a-In-Ga-O (cation ratio In:Ga = 1:2), O atom (neighbours Ga at 1.84 Å (which has 5 O), Ga at 1.94 Å (5 O), Ga at 2.16 Å (4 O); 2.45 Å from the defect) at an O vacancy holding two H (charge 0; as two H on metals; the missing O was bonded to 3 Ga; nearest metals Ga at 1.9 Å, Ga at 2.3 Å, Ga at 2.7 Å, Ga at 3.0 Å and Ga at 3.3 Å) by r²SCAN (remark: not checked against measurements; a learned potential made the glass; includes a lasting rearrangement of the glass; with the core hole its sign may differ) → initial-state O 1s binding-energy shift (relative to its element's mean in the defect-free film) -0.36 eV, initial-state O 1s binding-energy shift (relative to the same atom without the defect) -0.68 eV
an O vacancy with added N near the interface of amorphous ZrO2 on amorphous SiO2, 0.3 Å into the amorphous ZrO2 from interface 1 by HSE (remark: one site in one model; this method missed its lab check) → transition level above valence band of amorphous ZrO2 (+1/-1) 1.77 eV
gaseous Ni(OH)(iPr-amd), name: (N,N'-diisopropylacetamidinato)(hydroxo)nickel by ωB97X-D3(BJ) → Hirshfeld charge on the Ni atom 0.38 e, Hirshfeld charge on the hydroxo ligand -0.29 e, Hirshfeld charge on the N,N'-diisopropylacetamidinato ligand -0.09 e, Hirshfeld spin population on the Ni atom 1.64, Hirshfeld spin population on the hydroxo ligand 0.17, Hirshfeld spin population on the N,N'-diisopropylacetamidinato ligand 0.19
clean Cu(111), surface Cu atom (bonded to 9 Cu, and to Mo of the adsorbate; 0.2 Å below the adsorbate-free surface's top heavy atom) beside the adsorbed product of the step MoF6 → MoF5* + F*, coverage 1.14 per nm² by r2SCAN on r2SCAN+rVV10 geometries (remark: may be in another magnetic state; the product may have lower forms) → Bader charge of Cu (ground state) -0.10 e, Bader charge of Cu (with the core hole, counting its charge) 0.37 e
H<sub>2</sub>O* dissociating to OH* + H* on Ir(111) at 2.5 Me-amd/nm², 1.61 nm² cell, Me-amd: N,N'-dimethylacetamidinate by RPBE//rev-vdW-DF2 → activation barrier from the adsorbed reactant 1.12 eV, reverse activation barrier from the separately adsorbed products 0.49 eV, energy of the transition state relative to the gas-phase reactant 0.74 eV
wurtzite ZnO [P63mc], N on O's site next to Na on Zn's site, charge -1, spin 1/2, about C3v symmetry, nucleus: Zn with 4 O at 1.97 to 2.00 Å, 2.89 Å from the atom with the most spin by r2SCAN on HSE06 geometries → quadrupole coupling eQVzz/h of ⁶⁷Zn 5.92 MHz, net spin on the atom (in its Voronoi cell) 0.004 electrons
aluminum nitride, Zn–vacancy defect pair (ZnAl–VAl), charge 0, spin 1, about Cs symmetry, nucleus: N with 3 Al at 1.88 to 1.90 Å, 3.55 Å from the atom with the most spin, mean of 2 alike by DD-PBE0 on HSE06 geometries (remark: the ground state is unsure; may be spin-contaminated) → isotropic ¹⁴N hyperfine coupling a 12.6 MHz, axial ¹⁴N hyperfine coupling b (A∥ = a + 2b) 18.8 MHz, quadrupole coupling eQVzz/h of ¹⁴N 5.81 MHz, net spin on the atom (in its Voronoi cell) 0.846 electrons
beta-gallium oxide [C2/m], Be–Ti defect pair (BeGa–TiGa), in its lowest form at each charge by HSE (remark: its two charges lie on unlike sites or axes; not checked against measurements) → transition level above valence band (+1/0) 0.67 eV, pressure coefficient of the transition level's height above the valence band (+1/0) -7 meV/GPa, pressure coefficient of the transition level's depth below the conduction band (+1/0) 53 meV/GPa
the reaction AlH(CH3)2* → AlH(CH3)* + CH3* on Al/Sc-terminated Al3Sc(111) precovered with 4.3 N(CH3)2 per nm², 1.16 nm² cell by optB88-vdW//rev-vdW-DF2 (remark: the same calculation in rev-vdW-DF2 missed its lab check on clean surfaces' barriers; the barrier may be far too high, as the path may not begin at the reactant's lowest pose; the surface itself rearranges; it binds differently on the clean surface) → energy of the transition state less that on the clean surface, both relative to the gas 1.01 eV
hydroxylated (111)-oriented slab of bixbyite In<sub>2</sub>O<sub>3</sub> with 3.4 bridged OH groups per nm², Cl atom (in Cl3Hf; bonded to Hf, and to In of the surface) of reacted HfCl4 (split into Cl3Hf (on In and O) and Cl (on In)), coverage 0.56 per nm² by PBEsol ΔSCF on r2SCAN+rVV10 geometries (remark: not checked against measurements; other products may be lower) → core-level Cl 2p3/2 binding-energy shift (relative to Cl bonded to Hf in gaseous HfCl4) -3.40 eV
a-Ga-Zn-O (cation ratio Ga:Zn = 5:1), O atom (neighbours Ga at 1.86 Å (which has 3 O), Ga at 1.91 Å (5 O), Ga at 1.96 Å (5 O); 2.92 Å from the defect) at interstitial H (charge -1; as H on metal; nearest metals Ga at 1.5 Å, Ga at 2.5 Å, Ga at 2.8 Å, Ga at 2.9 Å and Ga at 2.9 Å) by LAK ΔSCF on r2SCAN geometries (remark: not checked against measurements; a learned potential made the glass; usually not the lowest form at this charge; includes a lasting rearrangement of the glass; without the cell's charged background, about 0.2 eV higher per unit of positive charge) → core-level O 1s binding-energy shift (relative to its element's mean in the defect-free film) -0.56 eV
V_N–2H complex near the Al<sub>2</sub>O<sub>3</sub>/GaN(0001) interface, 1.5 Å into the GaN from interface 1, the Ga face, (0001), of GaN against Al2O3 by r²SCAN (remark: one site in one model; the passivant doesn't stay bonded at the defect; the defect moves or rebonds away from this site; includes a wider rearrangement of the stack; its depth differs with its charge; the same calculation in HSE06 missed its lab check) → transition level above valence band of GaN (+5/+3) 0.76 eV, transition level above valence band of GaN (+3/+1) 1.24 eV
amorphous In-Zn oxide (In:Zn = 2:1), O atom (bonded to 3 In and 1 Zn; 3.09 Å from the defect) at interstitial H (charge -1; as H on metal; nearest metals In at 1.9 Å, In at 2.0 Å, Zn at 2.9 Å, In at 3.1 Å and In at 3.1 Å) by r²SCAN (remark: such values missed their lab check; a learned potential made the glass; usually not the lowest form at this charge) → quadrupole coupling C_Q of ¹⁷O -2.04 MHz, field-gradient asymmetry η 0.17
Mg/Ge co-substituted wurtzite AlN with cation-site fractions of 8.33% Mg and 8.33% Ge, stress-free, one quasi-random Al40Mg4Ge4N48 cell, uniform polarization reversal through the layered hexagonal structure by r2SCAN+rVV10 (remark: this method missed its lab check; real films switch at far lower fields) → intrinsic coercive field from the path's steepest slope (forward) 31.1 MV/cm, intrinsic coercive field from the path's steepest slope (backward) 30.8 MV/cm
low quartz (silica), Hf–N defect pair (HfSi–NO), in its lowest form at each charge by HSE (remark: the supercell may bias an open shell's anisotropy; depends on the cell's size; not checked against measurements) → lowest principal value of the elastic dipole (positive if it expands the crystal) (charge +2, Fermi level at the valence band top) -22.8 eV, middle principal value of the elastic dipole (positive if it expands the crystal) (charge +2, Fermi level at the valence band top) 3.1 eV, highest principal value of the elastic dipole (positive if it expands the crystal) (charge +2, Fermi level at the valence band top) 14.4 eV
amorphous InGaZnO<sub>4</sub> with 6.9 OH groups/nm², N atom (in C6H16HfN2; bonded to 2 C and Hf) of the adsorbed product of the step O-H* + O-Hf(NEtMe)3* → (O)2Hf(NEtMe)2* + HNEtMe (earlier: Hf(NEtMe)4 binds at O-H and loses NEtMe as HNEtMe), coverage 0.86 per nm² by r2SCAN+rVV10 (remark: one small patch, and a learned potential made the glass; the surface is metastable, as it has a lower form; the product may have lower forms) → bond length N-C 1.45 Å, bond length N-Hf 2.03 Å, height above the adsorbate-free surface's top heavy atom 2.5 Å
4H-SiC [P63mc], Mg on Si's site next to vanadium (V, which isn't a vacancy) on Si's site, 4H polytype, charge +1, spin 1, on the hexagonal site of Si and the quasi-cubic site of Si, about Cs symmetry, nucleus: Mg with 4 C at 2.09 to 2.16 Å, part of the defect, 2.12 Å from the atom with the most spin by r2SCAN on HSE06 geometries (remark: the isotropic part lacks core polarization) → isotropic ²⁵Mg hyperfine coupling a 6.06 MHz, axial ²⁵Mg hyperfine coupling b (A∥ = a + 2b) 1.52 MHz
ordered Ga<sub>0.25</sub>Al<sub>0.75</sub>P [P-43m], Pd-on-Ga substitution (PdGa), an ordered alloy by HSE → distance from the Pd atom to its nearest neighbour, P (charge +1) 2.33 Å, displacement of the Pd atom from the lattice site (charge +1) 0.20 Å, distance from the Pd atom to its nearest neighbour, P (charge -1) 2.37 Å, displacement of the Pd atom from the lattice site (charge -1) 0.14 Å
As dangling bond (backed by two Ga and one Al) with added NH2 near the interface of Al2O3 on As-terminated GaAs(001), 1.0 Å into the GaAs from interface 2, the lower As-terminated (001) face of GaAs against Al2O3 by HSE (remark: one site in one model; the site was built around H, so may be tight; a lower structure may be missing; the passivant also bonds to other atoms; not checked against measurements) → binding energy (positive if bound) relative to a free NH2 radical (Fermi level at the VBM of GaAs) 1.71 eV, binding energy (positive if bound) relative to a free NH2 radical (Fermi level at mid-gap of GaAs) 2.33 eV, binding energy (positive if bound) relative to a free NH2 radical (Fermi level at the CBM of GaAs) 2.63 eV
4H-SiC:Mg (P63mc, [Mg] = 3.0×10²¹ cm⁻³, 6.25% of C sites), periodic array of neutral dopants, site beside 4 Si (quasi-cubic), at the undoped r2SCAN lattice, site symmetry 1, no spin-orbit coupling by r²SCAN (remark: not checked against measurements; the structure may be peculiar to so small a cell; another form is close in energy, and other methods may prefer it) → calculated mean energy of the lowest impurity band in the gap (above the valence band edge) 1.01 eV, calculated bottom of the lowest impurity band in the gap (above the valence band edge) 0.41 eV, calculated top of the lowest impurity band in the gap (above the valence band edge) 1.44 eV, filling of the lowest impurity band in the gap 100 %, share on Mg of the lowest impurity band in the gap 5 %, share on Mg's neighbors of the lowest impurity band in the gap 50 %
amorphous GeO2, reaction Ge-O + HBr → Ge-Br + H-O of one molecule with one Ge-O bond, at one 1.76 Å bond picked as typical, with the attacked Ge bonded to 4 O, and the leaving O to 2 Ge at an angle of 116° to the bond by PBE0-D3(BJ) on r2SCAN+rVV10 geometries (remark: a learned potential made the glass; the attacked bond doesn't fully break) → calculated gap of the cell at Γ (in the product) 4.85 eV
0.25 ML O(hcp)/Ru(0001)-(2×2), C atom (bonded to O and Co, and to 3 Ru of the surface; one of 3 alike) of intact adsorbed Co(CO)3(NO), coverage 0.99 per nm² by RPBE ΔSCF on r2SCAN+rVV10 geometries (remark: not checked against measurements) → core-level C 1s binding-energy shift (relative to C bonded to O and Co in gaseous Co(CO)3(NO), after adding the adsorbate-free surface's work function) -3.09 eV
amorphous Ga-Zn oxide (Ga:Zn = 1:1), Zn atom (bonded to 5 O; to 4 O without the defect; 3.26 Å from the defect) at an O vacancy holding two H (charge +2; as one H on metal and a hydroxyl; the missing O was bonded to 2 Ga and 1 Zn; nearest metals Ga at 1.5 Å, Zn at 2.4 Å, Ga at 2.5 Å, Zn at 3.1 Å and Zn at 3.3 Å) by HSE06 on r2SCAN geometries (remark: such values missed their lab check; a learned potential made the glass) → quadrupole coupling C_Q of ⁶⁷Zn -11.0 MHz
polar Pca2₁ phase of ZrO<sub>2</sub> with 12.5 cat.% Gd and compensating vacancies on 3.12% of O sites, clamped to the polar phase's (111) plane at +2% biaxial strain, in its own lowest orientation, one quasi-random Zr28Gd4O62 cell by r2SCAN+rVV10 (remark: the best-oriented polar phase is strongly distorted) → effective coordination number of Gd 7.0, mean bond length of Gd 2.348 Å, effective coordination number of Zr 6.3, mean bond length of Zr 2.142 Å, effective coordination number of O 3.2, mean bond length of O 2.158 Å
monoclinic zirconia [P2<sub>1</sub>/c], Cl–Nb defect pair (ClO–NbZr), charge +1, spin 1/2, on the O site with 3 Zr at a mean 2.09 Å, about C1 symmetry, nucleus: Zr with 7 O at 2.04 to 2.26 Å, 3.35 Å from the atom with the most spin by HSE (remark: hardly checked against measurements for such a metal; the isotropic part is numerically unsure by about 3 MHz; the isotropic part lacks core polarization) → principal ⁹¹Zr hyperfine value (smallest in size) -10.7 MHz, principal ⁹¹Zr hyperfine value (middle in size) -12.1 MHz, principal ⁹¹Zr hyperfine value (largest in size) -12.9 MHz
silicon, Zn–Ni defect pair (Zn<sub>Si</sub>–Ni<sub>i</sub>), charge -1, spin 1/2, about Cs symmetry, nucleus: Ni with 5 Si at 2.30 to 2.34 Å and 1 Zn at 2.38 Å, part of the defect and with the most spin by PBEsol on HSE06 geometries (remark: not checked against measurements) → quadrupole coupling eQVzz/h of ⁶¹Ni 1.85 MHz
initially bare tetragonal SrTiO3(001), TiO2-ended, after replacing 2.5 O per nm² by S, 1.21 nm² cell by r2SCAN+rVV10 (remark: a rebuilt layer, which a real surface needn't reach) → mean Bader charge before the modification (surface Ti bonded to 1 S of the added atoms) 2.30 e, mean Bader charge after the modification (surface Ti bonded to 1 S of the added atoms) 2.19 e, mean length of the intact back bonds to O before the modification (surface Ti bonded to 1 S of the added atoms) 1.931 Å, mean length of the intact back bonds to O after the modification (surface Ti bonded to 1 S of the added atoms) 1.890 Å
SiH<sub>3</sub>Cl* → SiH<sub>2</sub>Cl* + H* on F-precovered, Si-terminated TaSi<sub>2</sub>(10-12) (15.7 F/nm²), 1.53 nm² cell by RPBE//rev-vdW-DF2 (remark: the layer has a lower arrangement that the search missed; the surface itself rearranges; counts from the reactant's rearranged layer; the top may be too high, as its layer is in a higher form than the reactant's; the search may have missed a lower arrangement of the layer; may include a further rebuilding of the surface; the saddle is mainly another motion than the bond's breaking) → energy of the transition state relative to the gas-phase reactant 1.55 eV
zinc-blende GaAs [F-43m], As on Ga's site next to B on Ga's site, charge +1, spin 1/2, about Cs symmetry, nucleus: As with 3 Ga at 2.46 to 2.47 Å and 1 As at 2.57 Å, 4.5 Å from the atom with the most spin by HSE (remark: the isotropic part lacks core polarization; in a test radical the isotropic part was over 25% off the all-electron value) → principal ⁷⁵As hyperfine value (smallest in size) 153 MHz, principal ⁷⁵As hyperfine value (middle in size) 157 MHz, principal ⁷⁵As hyperfine value (largest in size) 368 MHz
first intermediate in the aqueous cleavage of the B-O bond of BF2-OSi(OH)3 (a cluster model of borosilicate glass) by two HF, 3 further explicit waters, etchant at 1 mol/L, its parts already together, associative path; at this point: adduct by B3LYP-D4/C-PCM → B-O distance (bond to the leaving group) 1.428 Å
rutile titanium dioxide [P4<sub>2</sub>/mnm], Co-on-Ti substitution (CoTi), with the pure elements as reservoirs by HSE (remark: not converged with the cell's size; a hybrid suits this metal reservoir poorly; not checked against measurements) → formation energy with Fermi level at valence band top (charge -3) 12.45 eV
pentatitanium trisilicide [P6<sub>3</sub>/mcm], Ge solute, rich limits set by the pure elements or spontaneous vacancies, ignoring other compounds by optB86b-vdW on r2SCAN geometries (remark: the same calculation in r2SCAN missed its lab check; this route is in doubt) → equilibrium activation energy of diffusion by Ti vacancies, from its most stable site (Ti-rich) 8.86 eV, equilibrium activation energy of diffusion by Ti vacancies, from its most stable site (Si-rich) 4.75 eV